{"compound": "V3SI3Br4", "space_group": "Cm", "method": "r²SCAN+U+rVV10", "electron effective mass along b [m0]": 5.4, "effective mass of conduction electrons along a direction inclined 15° to the reciprocal lattice vector a* [m0]": 5.6, "me* at 15° from c [m0]": 16}